We ran PBEsol+SOC on a neutral Al-site vacancy in AlB$_{3}$N$_{4}$ in P$\bar{4}$3m (64-atom cell) and found that its calculated largest gap near E$_{F}$ is 2.337 eV and its calculated ε(lowest unoccupied) − ε(highest occupied) is 0.671 eV.
When the (001) surface plane of Au$_{4}$Cu$_{4}$Ge in I4/mmm (5.7 Å film) is calculated with PET-MAD-S 1.6 (machine-learned potential), the γ$_{surf}$ is 1.12 J/m^2.
When ZrTiAg in P4/nmm is calculated with PET-OMat-S (machine-learned potential), the c$_{44}$ is 45.63 GPa, the isotropic Poisson ratio (VRH) is 0.351, the longitudinal wave speed c$_{L}$ in a polycrystal is 4.480 km s⁻¹, the polycrystalline shear wave velocity is 2.145 km s⁻¹ and the Debye temperature from elastic constants is 267.5 K.
When the (100) surface of NbWMo3 in I4mm (9.5 Å film) is calculated with HSE06, the calculated band-gap energy is 0.00 eV.
We ran PET-OMAD-S+D3(BJ) (machine-learned potential) on a 2D form of BiSbSTe$_{2}$ in Cm (1 layer) and found that its heat of formation is -0.10 eV atom⁻¹.
We ran LDA on SnGe2Si4 in P1 and found that its electronic DOS in a window of about ±0.4 eV centered on the Fermi energy is 0.114 states/eV per atom.
We ran HSE06 on substitutional Co on the Ni site (next to 1 Pt and 7 Si) in PtNi$_{3}$Si$_{5}$ in P3m1 (1 in 12) and found that its electronic DOS in a window of about ±0.4 eV centered on the Fermi energy is 0.229 states/eV per atom.
We ran MACE-MPA-0 (machine-learned potential) on substitutional Au on the Rh site in TiIr$_{6}$Rh in Fm$\bar{3}$m (1 in 4) and found that its energy of substitution is 1.66 eV.
When Sc4Zn in I4/mmm is calculated with vdW-DF-cx, the electronic DOS in a window of about ±0.4 eV centered on the Fermi energy is 1.501 states/eV per atom.
We ran PBEsol on Sr$_{3}$Au$_{2}$Sn in P4/mmm and found that its lowest Γ-point phonon frequency excluding acoustic modes (imaginary reported as negative) is 45.37 cm⁻¹.
We ran PBEsol on a neutral O-site vacancy (4-fold site) in MgFeCo$_{3}$O$_{8}$ in R$\bar{3}$m (26-atom cell, from the pure elements) and found that its defect formation enthalpy ΔH$_{f}$ is 2.96 eV.
When neutral antisite Sc on the Au sublattice in Sc$_{5}$Pd$_{2}$Au in I4/mcm (32-atom cell, from the pure elements) is calculated with HSE06 (remark: doubtful: it includes the strain energy of another functional's geometry), the defect formation enthalpy ΔH$_{f}$ is 2.34 eV.
When the (110) surface plane of TiTe$_{4}$ in P4/mcc (13.7 Å film) is calculated with r2SCAN, the γ$_{surf}$ is 0.14 J/m^2.
When substitutional Sb on the As site (4-fold site) in Ca$_{2}$Cu$_{4}$GeAs$_{3}$ in C222 (1 in 9) is calculated with r2SCAN+SOC, the electronic DOS in a window of about ±0.4 eV centered on the Fermi energy is 0.263 states/eV per atom.
When Tl substituting for In (11-fold site) in Pt2In3 in P-3m1 (1 in 18) is calculated with optB88-vdW, the electronic DOS in a window of about ±0.4 eV centered on the Fermi energy is 0.281 states/eV per atom.
We ran HSE06 on Sc$_{3}$CoCu$_{2}$ in P4/mmm (remark: doubtful: it includes the strain energy of another functional's geometry) and found that its heat of formation is -0.35 eV atom⁻¹.
When the (100) surface plane of YNiGe$_{3}$ in Cmmm (6.1 Å film) is calculated with r2SCAN, the electronic DOS in a window of about ±0.2 eV centered on the Fermi energy is 0.531 states/eV per atom.
We ran r2SCAN on the (110) surface of Sc2Au3Ag in P4mm (5.0 Å film) and found that its electronic DOS in a window of about ±0.2 eV centered on the Fermi energy is 0.809 states/eV per atom.
When substitutional Ge on the As site in InAsS$_{4}$ in I$\bar{4}$ (1 in 5) is calculated with r2SCAN, the cell length a is 5.766 angstrom, the unit cell dimension c is 9.452 angstrom, the ⟨d⟩ from the doped site to its 4 NNs is 2.212 angstrom and the per-atom volume change ΔV/V$_{0}$ is -0.548 %.
We ran r2SCAN on BaCa$_{3}$Se$_{4}$ in P4/mmm and found that its volume per atom is 29.2 Å^3/atom.
We ran LDA on substitutional W on the Zr site in zirconium monosulfide in P4/nmm (25% W) (remark: doubtful: the average over energy may be far from the value at the Fermi level itself, and can even change the other way) and found that its electronic DOS in a window of about ±0.4 eV centered on the Fermi energy is 0.664 states/eV per atom.
When In2GaSb3 in Imm2 is calculated with PET-OMat-S (machine-learned potential) (remark: without LO-TO splitting), the ω$_{max}$(Γ) is 191 cm⁻¹.
We ran PBEsol+DMFT on Sr$_{4}$MoAlO$_{8}$ in Cmmm and found that its max. long-lived d moment (PM state) is 0.838 μB and its max. d-shell μ$_{inst}$ is 1.634 μB.
We ran HISS on a neutral S-site vacancy (site 7 of 7) in Nb$_{3}$MoS$_{7}$Se in R3m (36-atom cell) and found that its electronic DOS in a window of about ±0.4 eV centered on the Fermi energy is 0.388 states/eV per atom.